{"compound": "N₂H₄* dissociation to 2 NH₂* on Ir(211) pre-covered with 12.8 F atoms/nm²", "system": "1.09 nm² surface supercell", "method": "rev-vdW-DF2", "remark": "this method missed its lab check on clean surfaces' barriers; the layer rearranges into a higher form than its reference, and a lower one may exist", "activation barrier relative to the adsorbed reactant [eV]": 1.45, "reverse reaction barrier with respect to separately adsorbed products [eV]": 1.43, "transition-state energy relative to that on the clean surface, both referenced to the gas phase [eV]": -0.31}
{"compound": "HCHO(ads) → HCO(ads) + H(ads) on Ru(0001) at a F precoverage of 11.8 nm⁻²", "system": "1.02 nm² surface supercell", "method": "rev-vdW-DF2", "remark": "this method missed its lab check on clean surfaces' barriers; the barrier may be far too high, as the path may not begin at the reactant's lowest pose", "activation barrier relative to the adsorbed reactant [eV]": 1.10, "reverse reaction barrier with respect to separately adsorbed products [eV]": 0.26, "transition-state energy relative to that on the clean surface, both referenced to the gas phase [eV]": 1.17}